Computed values

Mn3FeS4 [P-43m]; r²SCAN shifted to the HSE06 gap; refractive index at long wavelengths 2.29; electronic permittivity 5.22; refractive index at 589 nm 2.47; onset of direct absorption at 1 per μm 2.48 eV; calculated onset above band gap 0.47 eV; onset of direct absorption at 10 per μm 2.49 eV
molybdenyl nitrate (MoO2(NO3)2) [P2_1/c]; r²SCAN+rVV10 shifted to the HSE06 gap; refractive index at long wavelengths 1.89; electronic permittivity 3.58; refractive index at 589 nm 1.95; birefringence at long wavelengths 0.112; birefringence at 589 nm 0.115; Abbe number 22
chlorofluoromethane (CH2ClF) [P2_1]; r²SCAN+rVV10 shifted to the HSE06 gap; refractive index at long wavelengths 1.55; electronic permittivity 2.40; refractive index at 589 nm 1.56; birefringence at long wavelengths 0.150; birefringence at 589 nm 0.157; Abbe number 65
Bi3TaO7 [C222_1]; r²SCAN shifted to the HSE06 gap; refractive index at long wavelengths 2.39; electronic permittivity 5.70; refractive index at 589 nm 2.49; birefringence at long wavelengths 0.041; birefringence at 589 nm 0.045; Abbe number 17
cobalt(II) tetrafluoroborate (Co(BF4)2) [C2/c]; r²SCAN+U+rVV10 shifted to the HSE06 gap; refractive index at long wavelengths 1.40; electronic permittivity 1.95; refractive index at 589 nm 1.40; birefringence at long wavelengths 0.019; birefringence at 589 nm 0.020; Abbe number 110
CaTi2TeO8 [C2/m]; r²SCAN shifted to the HSE06 gap; refractive index at long wavelengths 2.03; electronic permittivity 4.12; refractive index at 589 nm 2.08; birefringence at long wavelengths 0.180; birefringence at 589 nm 0.196; Abbe number 28
C30H40S2 [P-1]; r²SCAN+rVV10 shifted to the HSE06 gap; refractive index at long wavelengths 1.81; electronic permittivity 3.28; refractive index at 589 nm 1.88; birefringence at long wavelengths 0.375; birefringence at 589 nm 0.476; Abbe number 14
RbK2UTe4 [P2/m]; r²SCAN+rVV10 shifted to the HSE06 gap; refractive index at long wavelengths 2.58; electronic permittivity 6.65; refractive index at 589 nm 2.47; birefringence at long wavelengths 0.413; birefringence at 589 nm 0.421; onset of direct absorption at 1 per μm 1.05 eV